First-principles data

With RPBE on r2SCAN geometries, we obtain for dissolved K in VN (space group P-6m2) (rich limits set by the pure elements or spontaneous vacancies, ignoring other compounds) (remark: the same calculation in r2SCAN missed its lab check; a structure wasn't relaxed in its final electronic state; this route is in doubt) an equilibrium activation energy of diffusion by V vacancies, from its most stable site (V-rich) of 5.66 eV and an equilibrium activation energy of diffusion by V vacancies, from its most stable site (N-rich) of 3.71 eV.
With r2SCAN, we obtain for dissolved Ti in V2N (space group P-31m) (rich limits set by the pure elements or spontaneous vacancies, ignoring other compounds) (remark: this method missed its lab check; this route is in doubt) an equilibrium activation energy of diffusion by V vacancies, from its most stable site (V-rich) of 5.31 eV and an equilibrium activation energy of diffusion by V vacancies, from its most stable site (N-rich) of 3.67 eV.